Formula	Symmetry	System	Functional	Remark	Smallest-magnitude principal component of A(³³S) [MHz]	³³S HFC tensor principal component (intermediate in magnitude) [MHz]	³³S HFC tensor principal component (largest in magnitude) [MHz]
diamond cubic silicon	Fd-3m	platinum–sulfur defect pair (Pt_Si–S_Si), charge 0, spin 1, about C3v symmetry, nucleus: S with 3 Si at 2.32 Å and 1 Pt at 2.42 Å, part of the defect, 2.42 Å from the atom with the most spin	HSE06	the ground state is unsure; sensitive to the k-mesh; rough, as it's sensitive to the k-mesh; the isotropic part lacks core polarization	-4.70	-4.70	-6.75